According to PET-MAD-S 1.6 (machine-learned potential), Cu3Sn(0001) surface (space group P63/mmc) (6.3 Å film) has a γ_surf of 1.1 J/m².